Computed values

At the SCAN level, rhombohedral ordered In0.5Ga0.5AlSe3 (R3) (remark: doubtful: it includes the strain energy of another functional's geometry) shows an enthalpy of mixing ΔH$_{mix}$ from the R32 end members GaAlSe$_3$ and InAlSe$_3$ of 2.875 meV per atom.